Computed values

formula	space group	system	theory	remark	result	observed
Cd6TeS3Se2	Cm, No. 8	neutral Cd vacancy (site 6 of 6), 36-atom cell	DFT (PBE)	doubtful	net spin magnetic moment per cell 0.261 Bohr magnetons; largest local spin magnetic moment μ_spin 0.049 Bohr magnetons	-
ordered Hf0.5Zr0.5N	P-6m2, No. 187	-	DFT (PBEsol)	-	formation enthalpy -1.93 eV/atom	-
C54 titanium digermanide	-	(001) facet, 4.4 Å film	DFT (PBEsol)	-	average nearest-neighbour interatomic distance 2.574 Å; geometric slab thickness excluding atomic radii 2.352 Å; shortest interatomic distance 2.574 Å	-
TlCl	Fm-3m	(001) surface, 16.3 Å film	DFT (PBEsol)	-	ionization energy 5.50 eV	-
ordered Hf0.25Zr0.75N	Imm2, No. 44	(100) facet, 6.3 Å film	r2SCAN meta-GGA	-	surface formation energy 2.53 J m⁻²	-
HfNbGa4	Pmmm	-	DFT (PBE)	-	lattice parameter a 2.926 Å; b 4.071 Å; c 8.745 Å	-
tetragonal zirconium(IV) oxide	-	(100) facet, 7.2 Å film	vdW-DF-cx	doubtful: it includes the strain energy of another functional's geometry	surface formation energy 1.28 J m⁻²	ZrO2 (tetragonal, P42/nmc): mean surface energy = 0.9 J/m² (powder, nanostructure, surface enthalpy, nanocrystalline, area from XRD crystallite size, oxide melt solution calorimetry)
Mg2Zn	-	(001) film, about 10 Å thick ({0001} on the underlying hexagonal axes), with Cd for the outermost Mg	DFT (PBE)	-	workfunction 4.10 eV	-
Ga2Al2N3As	Cm, No. 8	-	r2SCAN meta-GGA	-	N(E) within ~0.4 eV of E_F 0.043 states/eV per atom	-
MnB2 (manganese diboride)	P6/mmm, No. 191	vanadium substituting for Mn, 1 in 8	DFT (PBEsol)	-	lattice parameter a 2.986 Å; c 2.902 Å; mean dopant–neighbour distance over the 12 closest atoms 2.257 Å; lattice volume change on a per-atom basis 0.463 %	-
ZnBi	Pbca	(001) surface, 12.3 Å film	DFT-LDA	-	N(E) within ~0.2 eV of E_F 0.209 states/eV per atom	-
ordered Hf0.5Ti0.5GeSi	F222, No. 22	(110) facet, 4.4 Å film	DFT (PBEsol)	-	workfunction 4.32 eV	-